{"formula": "S", "sg": "P3121", "case": "Sb substituting for S, 1 in 27", "xc": "GGA-PBE", "average distance from the impurity site to the 2 nearest atoms [angstrom]": 2.466, "per-atom volume change ΔV/V0 [%]": 3.068}